compound  space group  method  result
ZrNi₈  I4/mmm, No. 139  DFT-r2SCAN  formation energy -0.12 eV per atom
Zr₆CoSi₂  P6̄2m, No. 189  DFT-r2SCAN  interband ε2 at 3 eV 13; interband ε2 at 5 eV 11
Rb5LiSb2  P63/mmc  r2SCAN+rVV10  energy above hull (E_hull) 18 meV/atom; cohesive energy (E_coh) 1.96 eV per atom; density ρ 3.15 g/cm³; formation enthalpy with spin-orbit coupling -0.542 eV per atom
KRuO₄  I4₁/a, No. 88  DFT-r2SCAN  bulk/shear modulus ratio 2.11; longitudinal speed of sound 3.52 km/s; shear wave velocity 1.90 km/s; mean sound speed 2.12 km/s; characteristic Debye temperature Θ 246 K; minimum lattice thermal conductivity 0.62 W m⁻¹ K⁻¹
Cs₃Rb₂CeF₉  P3̄m1, No. 164  DFT-r2SCAN  electric field gradient Vzz at Rb -0.162 ×10²¹ V/m²; electric field gradient asymmetry η at the rubidium nucleus 0.00; absolute value of the nuclear quadrupole coupling constant of rubidium 0.524 MHz; highest pure quadrupole resonance frequency of rubidium 0.262 MHz; electric field gradient Vzz at Ce -10.9 ×10²¹ V/m²; electric field gradient asymmetry η at the cerium nucleus 0.00
MnRhSi  Pnma, No. 62  DFT-r2SCAN  log-log slope of magnetic moment versus volume 0.54; bulk modulus (K) 148 GPa
ScB2C  Pbam  DFT-r2SCAN  ħω_p 4.13 eV; Fermi-surface rms average of vF 5.47 ×10⁵ m/s; λ × ρ0 17.0 ×10⁻¹⁶ Ω m²; min. plasma freq. 3.31 eV; ωp,max 4.98 eV; resistivity × MFP along the best axis 12.0 ×10⁻¹⁶ Ω m²
BaGeP  Pmma, No. 51  r2SCAN+rVV10  electric field gradient Vzz at Ba 8.71 ×10²¹ V/m²; electric field gradient asymmetry η at the barium nucleus 0.65; absolute value of the nuclear quadrupole coupling constant of barium 49.7 MHz; highest pure quadrupole resonance frequency of barium 26.5 MHz; electric field gradient Vzz at Ge -15.5 ×10²¹ V/m²; electric field gradient asymmetry η at the germanium nucleus 0.29